Simulation summary

[DFT-r2SCAN] Lu2RhIr in Fm-3m: intraband plasma frequency = 4.05 eV, rms Fermi velocity ⟨v_F²⟩^(1/2) = 6.15 ×10⁵ m/s, ρ_0λ product = 19.9 ×10⁻¹⁶ Ω m²
[DFT-r2SCAN] La3Mg2Pt2AuIn in Amm2: intraband plasma frequency = 3.11 eV, rms Fermi velocity ⟨v_F²⟩^(1/2) = 3.57 ×10⁵ m/s, ρ_0λ product = 19.9 ×10⁻¹⁶ Ω m², minimum unscreened plasma frequency = 2.24 eV, ω_p,max = 4.19 eV, ρ × λ (best axis) = 11.5 ×10⁻¹⁶ Ω m²